alpha-Al2O3 [R-3c], Cl on O's site next to N on O's site, charge 0, atom: Cl with 4 Al at 2.10 to 2.28 Å, 1 N at 2.67 Å and 5 O at 2.69 to 2.73 Å, part of the defect by r2SCAN meta-GGA => ground-state q<sub>Bader</sub>(Cl) -0.92 e
silicon-I, complex formed by substitutional N and a H interstitial defect, charge 0, C3v symmetry, local vibrational mode: the highest of 3, mainly a stretch of Si-H by RPBE at r2SCAN's lattice => vibrational wavenumber in the harmonic approximation using a cell with 64 sites and a single k point 2185 cm⁻¹
wurtzite-structure ZnO with 41.7% of its cation sites occupied by Be, zero stress, one Zn<sub>28</sub>Be<sub>20</sub>O<sub>48</sub> special quasirandom structure (SQS) by GGA-PBEsol (remark: not checked against measurements) => stiffened longitudinal acoustic velocity along c 7.44 km s⁻¹
amorphous InGaZnO_x (In/Ga/Zn molar ratio 1/1/2), In atom (bonded to 6 O; 3.08 Å from the defect) at an O vacancy holding two H (charge 0; as two H on metals; the missing O was bonded to 1 In and 3 Zn; nearest metals Zn at 1.8 Å, In at 2.1 Å, Zn at 2.1 Å, Zn at 2.6 Å and Zn at 3.5 Å) by LAK on r2SCAN geometries (remark: such values missed their lab check, which had only other elements; a learned potential made the glass) => ¹¹⁵In nuclear quadrupole coupling constant (C_Q) -105 MHz
homogeneous gas reaction in which TiBr4 and AlCl3 swap ligands to yield TiBr3Cl and AlBrCl2 by collision-limit rate theory on PBE0-D3(BJ)//ωB97X-D3(BJ) (remark: not checked against measurements; no saddle was found, and the real rate may be far lower) => log10 of an upper bound on the high-pressure-limit rate coefficient in cm³ molecule⁻¹ s⁻¹ at 100 °C -9.7, log10 of an upper bound on the high-pressure-limit rate coefficient in cm³ molecule⁻¹ s⁻¹ at 200 °C -9.6, log10 of an upper bound on the high-pressure-limit rate coefficient in cm³ molecule⁻¹ s⁻¹ at 300 °C -9.6, log10 of an upper bound on the high-pressure-limit rate coefficient in cm³ molecule⁻¹ s⁻¹ at 400 °C -9.6
β-silicon nitride, Au interstitial defect, charge 0, spin 1/2, about C3h symmetry, nucleus: N with 3 Si at 1.74 to 1.75 Å, 2.88 Å from the atom with the most spin, mean of 6 alike by r2SCAN on HSE06 geometries => ¹⁴N nuclear quadrupole coupling constant -2.27 MHz, local spin population from Voronoi analysis 0.032 electrons
amorphous Ga2O3, Ga atom (bonded to 5 O at 1.84 to 1.99 Å), defect-free, quenched sample 3 by LAK on r2SCAN geometries (remark: such values missed their lab check; a learned potential made the glass) => ⁷¹Ga QCC (C_Q) -17.1 MHz
Si dangling bond (backed by two O and one Si) with Sb in place of the Si near the interface of SiO2 on Si(110), in the amorphous SiO<sub>2</sub>, 1.4 Å away from interface 1 by HSE06 hybrid DFT (remark: one site in one model) => total spin magnetic moment (q = 0) 0.00 μB, shortest bond length of the Sb atom, to O, charge state 0 1.935 Å, IAO charge of the Sb atom, charge state 0 1.18 e